Computed values

Crystal	Method	Activation barrier from the adsorbed reactant [eV]
the reaction CH2CHC* → CHCHC* + H* on Al-terminated D023-ZrAl3(110)	RPBE//rev-vdW-DF2	1.51